Computed values

MS-PBEl predicts that VRh3 (Pm-3m) (+0.8% biaxial strain in the (001) plane) has an avg. Fermi velocity v$_{F}$ of 5.089 10⁵ m/s, a strain energy E$_{s}$ of 3.505 meV/atom and an avg. in-plane stress (+ = tension) of 3.765 GPa.

SevenNet-l3i5 (machine-learned potential) gives HfZrSn$_{2}$As$_{2}$ (Ima2) a B$_{0}$ of 111 GPa.